According to GGA-PBEsol, Li2Ba3Zr(PO4)4 [P-3] has a formation enthalpy of -2.83 eV/atom.
According to r²SCAN, trigonal Ti2Nb2W3Si4N13 [P3m1, no. 156] has a formation enthalpy of -1.19 eV/atom.